* NbSV2 in Cmcm, orthorhombic, (100) surface plane, NbSV2-terminated, with NbSV2 beneath: r2SCAN meta-GGA mean in-plane tensile surface stress 1.4 N/m